Computed values

Within r2SCAN, Fe migration by the interstitial mechanism in TiB2 in P6/mmm is found to have a Bader charge of Fe (at the transition state) of -0.36 e, a magnetic moment of Fe (at the transition state) of 0 μB, a relaxation volume (at the transition state) of 16.0 Å³, a shortest Fe-B distance (at the transition state) of 1.87 Å and a shortest Fe-Ti distance (at the transition state) of 1.89 Å.

Fe diffusion via vacancies in Ag in Fm-3m, #225 (on Ag's site, paired with a vacancy of Ag) was studied in r2SCAN, where its Bader charge of Fe (at the transition state) equals 0.55 e, its magnetic moment of Fe (at the transition state) equals 3.24 μB, its relaxation volume (at the transition state) equals -5.7 Å³ and its shortest Fe-Ag distance (at the transition state) equals 2.61 Å.